Simulation summary

Calculations on Si<sub>2</sub>Cl<sub>6</sub>/H:4H-SiC(0001), with each top-layer Si bonded to a single H (coverage 1.02 × 10¹⁴ cm⁻², molecular state) with r2SCAN+rVV10 yield a shortest non-bonded adsorbate Cl to surface H distance of 3.05 Å, a largest Si-Si bond length change upon adsorption of 0.030 Å and a largest Si-Cl bond length change upon adsorption of 0.002 Å.
With r2SCAN+rVV10, we obtain for HCl on non-crystalline Si<sub>3</sub>N<sub>4</sub> with surface densities of 4.3 NH<sub>2</sub> and 4.3 NH per nm² (coverage 0.86 × 10¹⁴ cm⁻², molecular state) (remark: one small patch, and a learned potential made the glass; the surface is metastable, as it has a lower form; at best metastable, as a reacted form is lower in r2SCAN+rVV10) a shortest non-bonded adsorbate Cl to surface H distance of 2.73 Å and a largest Cl-H bond length change upon adsorption of 0.006 Å.
Calculations on Si<sub>2</sub>Cl<sub>6</sub> on the fully Si–CH<sub>3</sub> terminated Si(111) surface (coverage 0.87 × 10¹⁴ cm⁻², molecular state) with r2SCAN+rVV10 yield a shortest non-bonded adsorbate Cl to surface H distance of 2.93 Å, a largest Si-Si bond length change upon adsorption of 0.030 Å and a largest Si-Cl bond length change upon adsorption of 0.002 Å.
Calculations on SiH<sub>2</sub>Cl<sub>2</sub> on NH-terminated TiN(111), with 1 ML NH in the next-layer N sites (coverage 1.08 × 10¹⁴ cm⁻², molecular state) with r2SCAN+rVV10 (remark: an idealized termination) yield a shortest non-bonded adsorbate Cl to surface H distance of 2.80 Å, a largest Si-Cl bond length change upon adsorption of 0.005 Å and a largest Si-H bond length change upon adsorption of 0.001 Å.
With r2SCAN+rVV10, we obtain for Si(nPr)Cl3 adsorbed on α-cristobalite SiO2(101) with 4.9 single silanols per nm² (coverage 0.61 × 10¹⁴ cm⁻², molecular state) a shortest non-bonded adsorbate Cl to surface H distance of 2.62 Å and a largest Si-Cl bond length change upon adsorption of 0.019 Å.